Task: estimate the r2SCAN meta-GGA result for a V_Si–H complex near the a-SiO$_{2}$/a-InGaZnO$_{4}$ interface (at a depth of 1.8 Å in amorphous SiO$_{2}$ from interface 1) (remark: one site in one model; includes a wider rearrangement of the stack; not checked against measurements).
Answer: binding energy (positive if bound) relative to interstitial H 4.1 Å into the amorphous SiO2 (Fermi level at the VBM of amorphous InGaZnO4) 1.51 eV and binding energy (positive if bound) relative to interstitial H 4.1 Å into the amorphous SiO2 (Fermi level at mid-gap of amorphous InGaZnO4) 2.24 eV